Calculated properties

r2SCAN meta-GGA run on tungsten manganese phosphide WMnP2 (space group P6_3/mmc) finished: energy of the FM state above the lowest magnetic order (collinear or noncollinear) = 31 meV per magnetic atom